Computed values

HSE06 run on Fe2CoPt3 [P2/m] finished: magnetization M = 1.76 μB per atom
HISS run on Co2Al2SnSi [Imma] finished: magnetization M = 0.21 μB per atom
PBEsol+SOC run on Hf2FeCu [Fm-3m] finished: magnetization M = 0.09 μB per atom
HSEsol run on LuCr2Si2 [I4/mmm] finished: magnetization M = 0.00 μB per atom
LDA+U run on γ-nickel orthosilicate, biaxial ε_∥ = +3%, (111) plane finished: magnetization M = 0.57 μB per atom
HSE06 run on Mn2Ga2Ge [P-3m1] finished: magnetization M = 1.56 μB per atom
AM05 run on CoRuPd2Si2 [P-4m2] finished: magnetization M = 0.27 μB per atom
HSE12s run on FeCo2Sb [I4/mmm] (remark: doubtful: the cell isn't fully relaxed) finished: magnetization M = 1.75 μB per atom
BLYP run on Cr2FeAl [Pmmm] (remark: doubtful: the run may have ended in a false, metastable or unconverged electronic or spin state) finished: magnetization M = 0.00 μB per atom
PBEsol run on MnAgZnIn [P4mm], -2.25% uniaxial strain along [110] (remark: doubtful: it relaxed to a cell whose proportions differ from the given one's by over 8%) finished: magnetization M = 0.68 μB per atom
OFR2 run on In2MnZnF6 [Fm-3m], biaxial ε_∥ = +2%, (110) plane finished: magnetization M = 0.50 μB per atom
HSE06 run on Cs2NiF5 [P4/mmm], [001] axis strained uniaxially by -2.4% finished: magnetization M = 0.00 μB per atom
LDA+U run on vanadium diselenide [P42/mnm] finished: magnetization M = 0.38 μB per atom
HSE06 run on Co4Al3Si [Im-3m] finished: magnetization M = 0.30 μB per atom
r2SCAN+rVV10 run on AlB2-type manganese diboride, shear strain of +2.25% between the [0001] and [11-20] directions finished: magnetization M = 0.00 μB per atom [experiment: unstrained MnB2 (AlB2 type, P6/mmm): saturation moment per atom = 0.0633 μB]
r2SCAN run on Hf8CoRhZn2 [I4/mmm] finished: magnetization M = 0.08 μB per atom
mBEEF run on L12 FePt3 [Pm-3m], +3% uniaxial strain along [110] (remark: not the ground state) finished: magnetization M = 1.10 μB per atom [experiment: unstrained FePt3 (disordered fcc, Fm-3m): saturation moment per atom = 1 μB (disordered by cold working, low temperature)]
r2SCAN+rVV10 run on InGeCrF6 [P3], +1.5% uniaxial strain along [11-20], other dimensions held finished: magnetization M = 0.33 μB per atom
PBEsol+SOC run on FeCo2Pb [Fm-3m] finished: magnetization M = 1.42 μB per atom
LDA run on CoC2N2S2 [C2/m] finished: magnetization M = 0.14 μB per atom
PBEsol0 run on cobalt pyroarsenate [C2/m], at a pressure of 15 GPa finished: magnetization M = 0.55 μB per atom
HSE06 run on Ge2MnSe4 [R-3m] finished: magnetization M = 0.54 μB per atom
HSE06 run on BeMn3Te4 [P3m1] (remark: not the ground state) finished: magnetization M = 1.87 μB per atom
AM05 run on Sr2K2NiO2Se2 [I4/mmm] finished: magnetization M = 0.11 μB per atom
PBEsol+SOC run on SrFe2Sb2 [P-3m1] finished: magnetization M = 0.96 μB per atom
r2SCAN run on NaPVO4 [I-4] finished: magnetization M = 0.43 μB per atom
r2SCAN run on NiZn3 [I4/mmm], constrained to the NiAu3 lattice finished: magnetization M = 0.00 μB per atom
PBEsol run on Rb2CrH5 [P4/mmm] (remark: not the ground state) finished: magnetization M = 0.38 μB per atom
PBEsol run on CrNi5 [Cmmm] finished: magnetization M = 0.22 μB per atom
HSE06 run on TiWS2Te2 [P-6m2], [11-20] axis strained uniaxially by +2% (remark: doubtful: the cells may be in different spin or electronic states, so their differences needn't come from the stated change) finished: magnetization M = 0.00 μB per atom
HSE06 run on SmYO2Br2 [Imma] (remark: doubtful: it relaxed to a cell whose proportions differ from the given one's by over 8%) finished: magnetization M = 0.83 μB per atom
HSE06 run on CaFe2I6 [C2/m] finished: magnetization M = 0.89 μB per atom